Calculated properties

| Compound | Symmetry | Functional | Average distance from Ti to its 8 nearest neighbors [Å] |
|---|---|---|---|
| V9Ti2Re | Cmmm | GGA-PBEsol | 2.660 |